{"compound": "K2SrZn2Se4", "space_group": "C2/m, no. 12", "method": "HSE06", "mean distance from Se to its nearest neighbour [Å]": 2.483}
{"compound": "AgGaP2SeS5", "space_group": "P1, no. 1", "method": "HSE06+D3", "mean distance from Se to its nearest neighbour [Å]": 2.186}
{"compound": "Ba4In2Te3Se5", "space_group": "P1, no. 1", "method": "r2SCAN", "mean distance from Se to its nearest neighbour [Å]": 2.581}
{"compound": "La2Ga2Te2SeS", "space_group": "Pm", "method": "r2SCAN", "mean distance from Se to its nearest neighbour [Å]": 2.505, "mean distance from S to its nearest neighbour [Å]": 2.948}